{"compound": "LaGeF", "space_group": "Cmcm, No. 63", "method": "r2SCAN", "unsigned quadrupole coupling constant (QCC) of Ge [MHz]": 40.6, "max. NQR freq. (Ge) [MHz]": 6.48, "Vzz at the F nucleus [×10²¹ V/m²]": 0.76, "electric field gradient asymmetry η at the fluorine nucleus": 0.27}
{"compound": "CuAsBrCl6", "space_group": "P1, No. 1", "method": "r²SCAN+U+rVV10", "average Cu Bader charge [e]": 0.98, "average As Bader charge [e]": 1.38, "average Br Bader charge [e]": 0.22, "average Cl Bader charge [e]": -0.43}
{"compound": "Ta2Nb4W", "space_group": "P-1, No. 2", "method": "r2SCAN", "L*": 78, "CIELAB a*": 1, "yellowness (b*)": 0.00, "CIE 1976 a,b chroma": 1}
{"compound": "Ca2Au5Si2", "space_group": "P4/mmm, No. 123", "method": "r2SCAN", "interband imaginary permittivity ε″ at 3 eV": 10, "interband imaginary permittivity ε″ at 5 eV": 5.1}
{"compound": "Cu3PS4", "space_group": "P-43m, No. 215", "method": "r2SCAN", "L*": 63, "CIELAB a*": -2, "yellowness (b*)": -5, "CIE 1976 a,b chroma": 5}
{"compound": "SmNi4Sn2", "space_group": "I4/mcm, No. 140", "method": "r2SCAN", "real part ε1 of the complex permittivity for 633 nm light": -1.3, "imaginary permittivity ε″ at 633 nm": 15}
{"compound": "MoZn6", "space_group": "Fm-3m, No. 225", "method": "r2SCAN", "C11 [GPa]": 147, "C12 [GPa]": 89.4, "C44 [GPa]": 76.2}
{"compound": "CaMgSnF6", "space_group": "P312", "method": "r²SCAN shifted to the HSE06 gap", "direct-transition absorption onset at α = 1 × 10⁴ cm⁻¹ [eV]": 5.41, "calculated absorption edge offset above Eg [eV]": 0.07, "direct-transition absorption onset at α = 10 × 10⁴ cm⁻¹ [eV]": 5.79, "direct optical absorption coefficient α at λ = 589 nm [per μm]": 0.00, "ideal solar cell efficiency for a 0.5 μm thick absorber with direct absorption only [%]": 0.0}
{"compound": "K3V(PO4)2", "space_group": "P-3m1, No. 164", "method": "r²SCAN+U shifted to the HSE06 gap", "refractive index perpendicular to the c axis at 589 nm": 1.70, "RI at 589 nm (along c)": 1.68}
{"compound": "Ti8FeAu3", "space_group": "P4/mmm, No. 123", "method": "r2SCAN", "abs. cross section per particle volume (small sphere in water, 400–700 nm) [μm²/μm³]": 13, "abs. cross section per particle volume (small sphere in water, 700–1350 nm) [μm²/μm³]": 3.8}
{"compound": "SrSn6Bi2", "space_group": "C2/m, No. 12", "method": "r²SCAN+rVV10", "free-carrier plasma energy without interband screening [eV]": 3.86, "minimum Drude plasma frequency over polarization directions [eV]": 2.44, "first (lowest) plasmon energy [eV]": 13.13, "−ε′/ε″ (633 nm)": 0.35, "opaque-surface solar absorptance α_sol [%]": 31, "VLT (10 nm film) [%]": 15}
{"compound": "Ba5Mo2N7", "space_group": "P-1, No. 2", "method": "r2SCAN", "energy separation between the two highest valence bands [eV]": 1.04}